Computed values

With transition-state theory on rev-vdW-DF2//r²SCAN+rVV10, we obtain for the reaction HfCl4 → HfCl3* + Cl* at a full inhibitor layer of aniline (bound by aniline + OH* → C6H6N* + H2O; 4.3 per nm²) on a-InGaZnO4 slab with 6.9 surface OH per nm² (1.16 nm² surface unit cell, gas-phase pressure of 10 Pa) (remark: not checked against measurements; an unconfirmed saddle; one patch of a glass that a learned potential made; the product can fall back, so it assumes a further step that takes 1 s; the slab has a lower form; with estimated vibrations) a log10 of the net rate per site in s⁻¹, ignoring competing reactions (150 °C) of -20.5, a log10 of the net rate per site in s⁻¹, ignoring competing reactions (250 °C) of -19.3 and a log10 of the net rate per site in s⁻¹, ignoring competing reactions (350 °C) of -18.4.